First-principles data

At the DFT (r2SCAN) level, an In atom (bonded to 5 O; to 6 O without the defect; 2.54 Å from the defect) at an O vacancy holding one H (charge -1; as H on metal; the missing O was bonded to 2 In and 1 Ga; nearest metals Zn at 1.7 Å, In at 2.0 Å, In at 2.5 Å, Zn at 3.0 Å and Ga at 3.5 Å) in a-InGaZnO₄ (cooling rate 270 K/ps) (remark: such values missed their lab check, which had only other elements; a learned potential made the glass; it may ionize in a larger cell; metals trap two of the electrons, and in HSE06 such forms are almost never as stable as charge +1) shows a ¹¹⁵In quadrupolar coupling constant C_Q of 208 MHz and a quadrupolar asymmetry parameter ηQ of 0.02.